Computed values

Crystal	Case	Functional	Remark	Result
single Ne atom interacting with a perfect free-standing monolayer of 1H-MoTe2	at the transition state for passing through	HSE06-D3(BJ) on r2SCAN+rVV10 geometries	-	theoretical band gap at Γ for a periodic sheet of 63 atoms 1.16 eV
single B atom interacting with a perfect free-standing monolayer of 1H-WS2	where it lands	r2SCAN+rVV10	bonds of the sheet break open	theoretical band gap at Γ for a periodic sheet of 81 atoms 0.90 eV